According to hybrid DFT (HSE06), trigonal RuTcBr6 (space group P-31m) has a band gap by HSE06 of 1.32 eV. According to hybrid DFT (HSE06), Na2BaRuO5 (space group I4/mcm) has a band gap by HSE06 of 0.44 eV. According to hybrid DFT (HSE06), rhombohedral Rb2AgFeCl6 (space group R3m) has a band gap by HSE06 of 0.00 eV. At the hybrid DFT (HSE06) level, monoclinic Li2CoFe3O6 (space group C2/m) shows a band gap by HSE06 of 1.33 eV. According to hybrid DFT (HSE06), monoclinic Na3Mn2SbO6 (space group C2/m) has a band gap by HSE06 of 2.72 eV. According to hybrid DFT (HSE06), YbYAlO4 (space group I4mm) has a band gap by HSE06 of 1.31 eV. According to hybrid DFT (HSE06), trigonal MnNbI6 (space group P312) has a band gap by HSE06 of 1.07 eV. At the hybrid DFT (HSE06) level, rhombohedral Ba2Ce2Th3O11 (space group R-3m) shows a band gap by HSE06 of 1.93 eV.